DFT results

CsCo2O(BO3) (No. 190) by r²SCAN -> current spin polarization along the optimal direction 0.0 %, maximum altermagnetic splitting ΔE_max 0.00 eV, average altermagnetic spin splitting 0.000 eV, energy by which the lowest altermagnetic ordering is favored over its best non-AM competitor -2.0 meV per magnetic atom
MnCrBr4 (No. 18) by r2SCAN+U+rVV10 -> current spin polarization along the optimal direction 0.0 %, maximum altermagnetic splitting ΔE_max 0.00 eV, average altermagnetic spin splitting 0.000 eV, energy by which the lowest altermagnetic ordering is favored over its best non-AM competitor -11.3 meV per magnetic atom
LiTiCl3 (No. 70) by r2SCAN+U+rVV10 -> current spin polarization along the optimal direction 0.0 %, maximum altermagnetic splitting ΔE_max 0.00 eV, average altermagnetic spin splitting 0.000 eV, energy by which the lowest altermagnetic ordering is favored over its best non-AM competitor -12.5 meV per magnetic atom
VF3 (vanadium(III) fluoride) (No. 62) by r2SCAN+U -> current spin polarization along the optimal direction 0.0 %, maximum altermagnetic splitting ΔE_max 0.00 eV, average altermagnetic spin splitting 0.000 eV, energy by which the lowest altermagnetic ordering is favored over its best non-AM competitor -9.8 meV per magnetic atom
Mg4Ni2PtO8 (No. 47) by r2SCAN+U -> current spin polarization along the optimal direction 0.0 %, maximum altermagnetic splitting ΔE_max 0.00 eV, average altermagnetic spin splitting 0.000 eV
Ba2Cu(PO4)2 (No. 12) by r²SCAN -> current spin polarization along the optimal direction 0.0 %, maximum altermagnetic splitting ΔE_max 0.00 eV, average altermagnetic spin splitting 0.000 eV
NaMn2SbTe (No. 1) by r2SCAN+rVV10 -> current spin polarization along the optimal direction 0.0 %, maximum altermagnetic splitting ΔE_max 0.00 eV, average altermagnetic spin splitting 0.000 eV
CrTcI6 (No. 84) by r2SCAN+rVV10 -> current spin polarization along the optimal direction 0.0 %, maximum altermagnetic splitting ΔE_max 0.00 eV, average altermagnetic spin splitting 0.000 eV, energy by which the lowest altermagnetic ordering is favored over its best non-AM competitor -5.2 meV per magnetic atom
inverse trirutile Cr2MoO6 by r2SCAN+U -> current spin polarization along the optimal direction 0.0 %, maximum altermagnetic splitting ΔE_max 0.00 eV, average altermagnetic spin splitting 0.000 eV, energy by which the lowest altermagnetic ordering is favored over its best non-AM competitor -21.1 meV per magnetic atom
Ag3F4 (No. 14) by r²SCAN -> current spin polarization along the optimal direction 0.0 %, maximum altermagnetic splitting ΔE_max 0.00 eV, average altermagnetic spin splitting 0.000 eV, energy by which the lowest altermagnetic ordering is favored over its best non-AM competitor -1.5 meV per magnetic atom
Cu(OH)F (P212121) by r2SCAN+rVV10 -> current spin polarization along the optimal direction 0.0 %, maximum altermagnetic splitting ΔE_max 0.00 eV, average altermagnetic spin splitting 0.000 eV, energy by which the lowest altermagnetic ordering is favored over its best non-AM competitor -1.3 meV per magnetic atom
CsCuNiF6 (No. 74) by r2SCAN+U -> current spin polarization along the optimal direction 0.0 %, maximum altermagnetic splitting ΔE_max 0.00 eV, average altermagnetic spin splitting 0.000 eV, energy by which the lowest altermagnetic ordering is favored over its best non-AM competitor -13.5 meV per magnetic atom